Calculated properties

SrBaNI [P63mc]
functional: HSE06
computed smallest direct gap: 2.599 eV

YHS$_{2}$ [Pmn2$_{1}$, no. 31]
functional: HSE06+D3
volume: 21.9 Å3/atom

CaMgAgEu [F-43m, no. 216]
functional: SOGGA
remark: not the ground state
lowest zone-centre optic mode frequency (negative when imaginary): 65.67 1/cm

CaPbF6 [Fm-3m], at 4 GPa
functional: r²SCAN
volume: 18.9 Å3/atom

BaMg$_{2}$Cu$_{2}$ [I4/mmm, no. 139]
functional: HSE03+SOC
near-Fermi-level density of states (DOS, window half-width ≈ 0.2 eV): 0.489 states/eV per atom

AcRhH$_{6}$ [R-3m, no. 166]
functional: PET-OMat-S (machine-learned potential)
formation enthalpy: -0.49 eV per atom

Ir$_{2}$CuZn [P4mm, no. 99]
functional: PET-MAD-S 1.6 (machine-learned potential)
c$_{44}$: 113.5 GPa
Poisson's ratio (Voigt–Reuss–Hill average): 0.286
longitudinal sound velocity v$_{l}$ (polycrystalline): 4.466 km s⁻¹
v$_{t}$ (polycrystal): 2.443 km s⁻¹
Debye characteristic temperature from elastic data: 341.6 K

monoclinic PtCl3I [C2/m]
functional: LDA
remark: doubtful
reciprocal of the direction-averaged inverse hole effective mass: 1.506 mₑ

Ca$_{2}$TaNO$_{3}$ [Cmcm, no. 63]
functional: HSE06
computed smallest direct gap: 2.038 eV

La$_{2}$CrCoO$_{6}$ [R-3, no. 148]
functional: r2SCAN+rVV10
formation enthalpy: -2.89 eV per atom

In$_{3}$Al$_{4}$P$_{7}$ [R3m, no. 160]
functional: GFN1-xTB (tight binding)
volume: 23.5 Å3/atom

Be2Nb [P6/mmm]
functional: HISS
c$_{13}$: 126.5 GPa
c$_{33}$: 335.3 GPa
c$_{44}$: 205.2 GPa
Poisson's ratio (Voigt–Reuss–Hill average): 0.155
longitudinal sound velocity v$_{l}$ (polycrystalline): 8.457 km s⁻¹
v$_{t}$ (polycrystal): 5.405 km s⁻¹

Cd5Cu [P4/mmm]
functional: PET-OMAD-S (machine-learned potential)
remark: without LO-TO splitting
maximum zone-center phonon frequency (no LO-TO splitting): 162 1/cm

rhombohedral Ca2CdSO6 [R-3]
functional: PBEsol
total (electronic + ionic) dielectric constant: 17.9

CaYC$_{4}$ [Cmmm, no. 65], +1% uniaxial strain along [001]
functional: HSE06
computed band gap: 0.00 eV

SnSi$_{3}$Ge$_{6}$ [Cm, no. 8], +1.12% shear strain between [010] and [100]
functional: PBEsol
lowest zone-centre optic mode frequency (negative when imaginary): 62.20 1/cm